Calculated properties

crystal & system & theory & remark & shortest bond length Ru-H [Å] & longest bond length Ru-H [Å] & shortest bond length Ru-Ru [Å] & longest bond length Ru-Ru [Å] & bond length Ru-Si (to the adsorbate) [Å] \\
\hline
(0001) surface of ruthenium with every fcc hollow occupied by one hydrogen atom & surface Ru atom (bonded to 2 H and 9 Ru, and to Si of the adsorbate; level with the adsorbate-free surface's top heavy atom; one of 2 alike) beside intact adsorbed SiH2, surface concentration Γ = 0.99 nm⁻² & r²SCAN+rVV10 & a bond of the surface opens & 1.80 & 1.81 & 2.65 & 2.74 & 2.36 \\